Sn4S5Se3 (space group R3m) | MACE-MPA-0 (machine-learned potential) | Hill shear modulus: 22.47 GPa | VRH-averaged elastic modulus E: 55.39 GPa | C11: 69.13 GPa | C12: 20.64 GPa | C13: 14.80 GPa | C33: 72.09 GPa
CoCu (space group R-3m) | MACE-MPA-0 (machine-learned potential) | Hill shear modulus: 76.98 GPa | VRH-averaged elastic modulus E: 201.4 GPa | C11: 331.0 GPa | C12: 149.3 GPa | C13: 84.36 GPa | C33: 292.1 GPa
MnCo3Ni (space group R3m) | PET-OMat-S (machine-learned potential) | Hill shear modulus: 98.11 GPa | VRH-averaged elastic modulus E: 238.2 GPa | C11: 299.9 GPa | C12: 78.24 GPa | C13: 40.06 GPa | C33: 331.8 GPa
CaLaBi2O6 (space group Fm-3m) | GGA-PBE | Hill shear modulus: 40.27 GPa | VRH-averaged elastic modulus E: 107.9 GPa | C11: 229.8 GPa | C12: 53.80 GPa | C44: 22.39 GPa | Poisson's ratio (Hill): 0.340